Simulation summary

Formula & Symmetry & System & measured & Functional & Remark & Result \\
\hline
Y₃IrRhPtZn₃ & P3 & neutral Y-site vacancy, supercell size: 27 atoms, reference: pure elements & - & HSE06 & doubtful: it includes the strain energy of another functional's geometry & defect formation energy 3.74 eV \\
V-Cr-Ni compound V₅Cr₄Ni & P4/mmm & (1 1 0) surface, film thickness 4.1 Å & - & HSEsol & - & WF 4.72 eV \\
Mg-Y-Zn-Al compound MgY₄Zn₂Al & R3̄m & - & - & r2SCAN & - & average volume per atom 24.1 Å³ per atom \\
Ti-Co-Ga compound TiCoGa₂ & Cmcm & (0 0 1) surface, film thickness 9.2 Å & - & TM & - & WF 4.30 eV \\
fergusonite YNbO4 & C2/c & C substituting for O (4-fold site), 1 in 16 & - & r2SCAN+rVV10 & - & total magnetic moment per cell 2 Bohr magnetons; max. atomic spin moment ms 1.053 Bohr magnetons \\
Tl2PtCl5Br & I4mm & (100) surface, 6.9 Å film & - & HISS & - & ionization potential 8.13 eV \\
Tl2CS3 & C2/c & - & Tl2CS3 (phase not stated): formation enthalpy -87.9 kJ/mol (298 K) & r2SCAN & - & formation energy per atom -0.18 eV per atom \\
Ti-Ni-Co compound TiNiCo₆ & Fm3̄m & - & - & r2SCAN & doubtful & mass density 8.497 g/cm³; mean distance to the closest neighbouring atom 2.514 Å; a-axis length 7.112 Å; mean Ti–neighbor distance (12 nearest neighbors) 2.514 Å; mean Ni–neighbor distance (12 nearest neighbors) 2.514 Å \\
shortite Na₂Ca₂C₃O₉ & - & substitutional Ge impurity at the C site (site 1 of 2), 1 out of 6 & - & MS0 & doubtful: it includes the strain energy of another functional's geometry & substitution energy 1.31 eV \\
BaSr5O6 & C2/m & (010) surface, 16.5 Å film & - & HSE06 & - & surface formation energy 1.29 J m⁻² \\
WAlO4 & C2/m & (110) surface, 9.7 Å film & - & PBEsol & - & CBM depth below vacuum 4.39 eV \\
OsRuP4 & P2/m & - & - & PBEsol+DMFT & - & largest screened d-shell local moment in the paramagnetic phase 0.039 Bohr magnetons; maximum short-time (τ = 0) d-shell moment 1.369 Bohr magnetons \\